{"formula": "wurtzite GaN", "sg": "P63mc", "case": "Mg on Ga's site next to Zn on Ga's site, charge 0, spin 1, about Cs symmetry, nucleus: Ga with 4 N at 1.91 to 1.96 Å, 3.88 Å from the atom with the most spin, mean of 2 alike", "xc": "DD-PBE0 on HSE06 geometries", "remark": "probably depends on the cell's size; the isotropic part lacks core polarization", "Fermi contact term for ⁶⁹Ga [MHz]": -19.7, "anisotropic part (A∥ − a_iso)/2 of the ⁶⁹Ga hyperfine interaction [MHz]": 1.09}
{"formula": "β-Ga2O3", "sg": "C2/m, no. 12", "case": "Al–Li complex (AlGa–LiGa), charge -1, spin 1/2, on the Ga site with 4 O at a mean 1.84 Å and the Ga site with 6 O at a mean 2.00 Å, about C1 symmetry, nucleus: Ga with 6 O at 1.92 to 2.09 Å, 2.01 Å from the atom with the most spin", "xc": "PBEsol on HSE06 geometries", "remark": "the isotropic part lacks core polarization", "Fermi contact term for ⁶⁹Ga [MHz]": -67.5, "anisotropic part (A∥ − a_iso)/2 of the ⁶⁹Ga hyperfine interaction [MHz]": -0.74}